Simulation summary

PrNi<sub>5</sub> [P6/mmm] by rVV10 -> longitudinal sound velocity 5.18 km s⁻¹, transverse sound velocity v<sub>t</sub> 2.72 km s⁻¹, Θ<sub>D</sub> 371 K [measured: Debye temperature 334 K (calorimetric)]